Simulation summary

compound	case	theory	remark	result
reaction Mo((CH3)3CN)2(N(CH3)2)2(NH)* → Mo((CH3)3CN)2(HN(CH3)2)(N(CH3)2)N* on Mo/N-terminated β-Mo2N(001)	-	harmonic transition-state theory on RPBE//rev-vdW-DF2	further bonds break past the saddle	log10 of the forward rate constant in s⁻¹ at 200 °C 1.0; log10 of the forward rate constant in s⁻¹ at 300 °C 3.0; log10 of the forward rate constant in s⁻¹ at 400 °C 4.4; 300 °C reverse rate constant, log10(k/s⁻¹) 6.1
TiN(111) with a full monolayer of O at the next-layer N lattice sites and 1/3 ML H bonded to O	HfCl4 adsorbed on a full inhibitor layer of trimethoxy(propyl)silane (bound by Si(nPr)(OMe)3 + H* → SiC5H13O2* + CH4O; 1.8 per nm²), less one molecule per cell,, 1.62 nm² cell	optB88-vdW//r2SCAN+rVV10	not checked against measurements	energy change on adsorption of the intact molecule (negative if bound) -1.59 eV